{"formula": "tetragonal WO3", "sg": "P4/nmm, tetragonal", "observed": "WO3 (P21/c): smallest direct gap = 3.5 eV (direct optical gap, photoelectrochemical)", "xc": "HSE06@PBE", "computed smallest direct gap [eV]": 2.212}
{"formula": "cubic ZrI4", "sg": "P-43m, cubic", "case": "+2% biaxial strain in the (001) plane", "xc": "GW (G0W0@PBE)", "computed smallest direct gap [eV]": 4.501}
{"formula": "Zn4S3Se", "sg": "P3m1", "xc": "HSE06@PBE", "computed smallest direct gap [eV]": 2.730}
{"formula": "tetragonal SnHfSr2O6", "sg": "P4/mmm, tetragonal", "xc": "GGA-PBE", "computed smallest direct gap [eV]": 2.801}